| Compound | Space group | System | Theory | Bader charge of the Nb atom (defect charge +2) [e] | Bader charge of the Nb atom (defect charge +1) [e] | Bader charge of the Nb atom (defect charge 0) [e] | Bader charge of the Nb atom (defect charge -1) [e] |
|---|---|---|---|---|---|---|---|
| ordered In₀.₅Al₀.₅P | P4̄m2 | Nb dopant on an In site | DFT-r2SCAN | 1.62 | 1.50 | 1.34 | 1.22 |